Formula, Space group, System, Functional, Remark, Result
ordered GaTe0.5S0.5, R3m, -1% [1-100] uniaxial strain, HSE06+D3, -, calculated bandgap energy 1.4 eV
Rb2NiCl5, I4mm, -, DFT (r2SCAN), -, a-axis lattice constant 7.100 Å; c-axis lattice parameter 9.379 Å; ρ_calc 2.858 g/cm3; mean NN distance 2.529 Å
gamma-Ni2O4Si, -, -0.5% [111] uniaxial strain, DFT (PBEsol), doubtful, harmonic mean of the directional hole effective masses 1.456 m_e
PtSe8Sn2Ta, P3m1, -, hybrid DFT (HSE06), doubtful: it includes the strain energy of another functional's geometry, ΔH_f -0.5 eV per atom